Computed values

Task: estimate the LC-ωPBE-D3(BJ)/SMD//B3LYP-D4 with no outer waters result for the aqueous conversion of [Y(C3H2O4)(OH)(H2O)4] (pentagonal bipyramidal, singlet, ligand bound by 2 carboxyl O) to [Y(C3H2O4)(OH)(H2O)6] (dodecahedral, singlet, ligand bound by 1 carboxyl O) (balanced by liquid water; ligand, in any protonation state: malonate) (remark: not checked against measurements).
Answer: standard Gibbs energy change at 25 °C 34.3 kJ/mol

Task: estimate the LC-ωPBE-D3(BJ)/SMD//B3LYP-D4 with no outer waters result for the aqueous conversion of [Y(C5H7O2)(OH)(H2O)5]⁺ (square antiprismatic, singlet, ligand bound by 2 carbonyl O) to [Y(C5H7O2)(OH)(H2O)4]⁺ (pentagonal bipyramidal, singlet, ligand bound by 2 carbonyl O) (balanced by liquid water; ligand, in any protonation state: acetylacetonate) (remark: not checked against measurements).
Answer: standard Gibbs energy change at 25 °C -9.3 kJ/mol

Task: estimate the ωB97M-V/SMD//B3LYP-D4 with no outer waters result for the aqueous conversion of [Au(C3H2O4)2]⁻ (square planar, singlet, ligand bound by 4 carboxyl O) to [Au(C3H2O4)(C3H3O4)(OH)]⁻ (square planar, singlet, ligand bound by 3 carboxyl O, protonated at carboxyl O) (balanced by liquid water; ligand, in any protonation state: malonate) (remark: not checked against measurements).
Answer: standard Gibbs energy change at 25 °C 7.2 kJ/mol

Task: estimate the LC-ωPBE-D3(BJ)/SMD//B3LYP-D4 with no outer waters result for the aqueous conversion of [Ru(C2H7NO)(OH)(H2O)4]⁺ (octahedral, singlet, ligand bound by 1 amine N, protonated at alcohol O) to [Ru(C2H7NO)(OH)(H2O)3]⁺ (octahedral, singlet, ligand bound by 1 alcohol OH and 1 amine N, protonated at coordinated alcohol O) (balanced by liquid water; ligand, in any protonation state: ethanolamine) (remark: not checked against measurements).
Answer: standard Gibbs energy change at 25 °C -6.3 kJ/mol

Task: estimate the PBE0-D3(BJ)/SMD//B3LYP-D4 with no outer waters result for the aqueous conversion of [Zr(C4H4O6)(OH)(H2O)4]⁺ (distorted pentagonal bipyramidal, singlet, ligand bound by 1 alcohol O and 1 carboxyl O, protonated at alcohol O and carboxyl O) to [Zr(C4H4O6)(OH)(H2O)3]⁺ (capped trigonal prismatic, singlet, ligand bound by 1 alcohol OH and 2 carboxyl O, protonated at alcohol O and coordinated alcohol O) (balanced by liquid water; ligand, in any protonation state: L-tartrate) (remark: not checked against measurements).
Answer: standard Gibbs energy change at 25 °C 8.7 kJ/mol

Q: What does r²SCAN-D4/SMD//B3LYP-D4 with no outer waters give for the aqueous conversion of [Fe(C4H5NO4)(H2O)3]⁺ (distorted octahedral, sextet, ligand bound by 1 amine N and 2 carboxyl O) to [Fe(C4H6NO4)(OH)(H2O)2]⁺ (octahedral, sextet, ligand bound by 1 amine N and 2 carboxyl O, protonated at carboxyl O) (balanced by liquid water; ligand, in any protonation state: iminodiacetate) (remark: not checked against measurements)?
A: The standard Gibbs energy change at 25 °C is 20.6 kJ/mol.